Simulation summary

HfSnCl₆ in P312 | HSE06 | calculated direct band gap 4.24 eV
RbSbBrF₃ in P1̄ | PBE | ΔE_f -2.18 eV atom⁻¹
GaSi₄P in P3m1 | r2SCAN+rVV10 | cell volume per atom 20.1 Å^3/atom
AuAlS₂ in I4̄2d | r2SCAN+rVV10 | cell volume per atom 20.6 Å^3/atom
BaAg₂S₂ in I4/mmm | HSEsol | magnetic moment per atom 0.00 μ_B/atom
URh₃B₂ in P6/mmm | r2SCAN | magnetic moment per atom 0.00 μ_B/atom
SrCoN in Cmcm | r2SCAN | volumetric mass density 4.74 g/cm3 | energy above the convex hull of competing phases 23 meV/atom | atomisation energy per atom 4.33 eV atom⁻¹ | D(E_F) 0.23 per eV per atom
Sc₂PtSn₂ in Immm | r2SCAN | calculated bandgap 0.00 eV
La₂ZnTiO₆ in R3̄ | r2SCAN | ΔE_f -3.27 eV atom⁻¹
anti-Ruddlesden–Popper Ca₄As₂O | the RPA on the volume (on PBEsol's orbitals) | equilibrium volume V_0 within the random phase approximation (RPA) 22.82 Å^3/atom
Ti₁₀Mo₃Al₇ in R3̄m | PBE | ΔE_f -0.34 eV atom⁻¹
RbNbBr₃ in P6₃/mmc | r2SCAN+rVV10 | ΔE_f -1.34 eV atom⁻¹
Sc₂Te in P4/nmm | PBE | magnetic moment per atom 0.00 μ_B/atom
L21-Ni₂TiAl | PBE | volumetric mass density 6.22 g/cm3 | energy above the convex hull of competing phases -71 meV/atom | atomisation energy per atom 5.18 eV atom⁻¹ | D(E_F) 0.90 per eV per atom; vs measured: density = 6.38 g/cm³ (DO3)
ZnSn₂F₆ in R3 | HSE06+D3 | calculated bandgap 4.93 eV
K₂MgCrF₆ in Cmmm | r2SCAN+U | ΔE_f -3.22 eV atom⁻¹